r2SCAN meta-GGA run on CaSi2B2O8 (space group P-1), (001)-oriented surface, top layer O, then 2 O finished: filled surface-state level above Ev = 0.41 eV, offset of the empty surface band minimum below the bulk CBM = 1.17 eV, half the trace of the surface stress tensor (tensile positive) = 3.7 N/m
r2SCAN meta-GGA run on LiGe2N3 (space group Cmc21), (100)-oriented surface, top layer N, then Ge finished: filled surface-state level above Ev = 0.21 eV, offset of the empty surface band minimum below the bulk CBM = 0.34 eV, half the trace of the surface stress tensor (tensile positive) = -1.7 N/m